First-principles data

## CrOF3 (space group P4_1, #76), manganese substituting for chromium (Mn(Cr)), 1-in-8 replacement
BEEF-vdW results
net spin magnetisation per cell: 9 μ_B
largest atomic spin magnetic moment: 1.946 μ_B

## Co3CuS8 (space group R-3, #148), tin substituting for cobalt (Sn(Co)), 1-in-6 replacement
DFT-HSE06 results
net spin magnetisation per cell: 5 μ_B
largest atomic spin magnetic moment: 1.534 μ_B